Task: estimate the r2SCAN meta-GGA result for Pt4AuZn5 (No. 123).
Answer: bulk modulus B_0 178 GPa

Task: estimate the r2SCAN+rVV10 result for Hf2TeS6 (No. 12).
Answer: bulk modulus B_0 35 GPa

Task: estimate the r2SCAN meta-GGA result for AgAl(SO4)2 (No. 12).
Answer: bulk modulus B_0 55 GPa

Q: What does r2SCAN meta-GGA give for LaAgOSe (No. 129)?
A: The bulk modulus B_0 is 74 GPa.

Task: estimate the r2SCAN+rVV10 result for Ba2RhBi6 (No. 164).
Answer: bulk modulus B_0 47 GPa

Q: What does r2SCAN meta-GGA give for YPtSi (No. 62)?
A: The bulk modulus B_0 is 140 GPa.

Task: estimate the r2SCAN+rVV10 result for CaFe(NO)(CN)5·4H2O (P-1).
Answer: bulk modulus B_0 20 GPa

Q: What does r2SCAN meta-GGA give for ZrTi3In2N2 (P3m1)?
A: The bulk modulus B_0 is 148 GPa.

Task: estimate the r2SCAN meta-GGA result for MgCoP (No. 62).
Answer: bulk modulus B_0 132 GPa

Task: estimate the r2SCAN meta-GGA result for SrPdGa2Si (No. 44).
Answer: bulk modulus B_0 81 GPa

Task: estimate the r2SCAN meta-GGA result for CaY3Mg8 (No. 156).
Answer: bulk modulus B_0 41 GPa

Q: What does r2SCAN meta-GGA give for HfNiRh2 (No. 123)?
A: The bulk modulus B_0 is 215 GPa.

Task: estimate the r2SCAN meta-GGA result for CrPt2 (No. 139).
Answer: bulk modulus B_0 222 GPa

Task: estimate the r2SCAN meta-GGA result for MoPd6Ag (P4/mmm).
Answer: bulk modulus B_0 185 GPa

Task: estimate the r2SCAN+U result for Ca2AlTiO5 (No. 9).
Answer: bulk modulus B_0 132 GPa

Task: estimate the r2SCAN+rVV10 result for C12H10Br2N2Zn (P-1).
Answer: bulk modulus B_0 13 GPa

Task: estimate the r2SCAN meta-GGA result for Sc2CuAl9 (No. 123).
Answer: bulk modulus B_0 95 GPa

Q: What does r2SCAN meta-GGA give for Ca2ZrPd9 (No. 123)?
A: The bulk modulus B_0 is 126 GPa.

Q: What does r2SCAN+rVV10 give for Tl2GeTe5 (No. 127)?
A: The bulk modulus B_0 is 26 GPa.

Task: estimate the r2SCAN meta-GGA result for Bi2Cu2O2TeSe (No. 99).
Answer: bulk modulus B_0 80 GPa

Task: estimate the r2SCAN meta-GGA result for CsCl-type GdAl.
Answer: bulk modulus B_0 62 GPa

Q: What does r2SCAN+rVV10 give for La2SnSe4 (No. 12)?
A: The bulk modulus B_0 is 40 GPa.

Q: What does r2SCAN meta-GGA give for Na2BeB2O5 (C2/c)?
A: The bulk modulus B_0 is 64 GPa.

Task: estimate the r2SCAN meta-GGA result for SrCaNF (No. 160).
Answer: bulk modulus B_0 66 GPa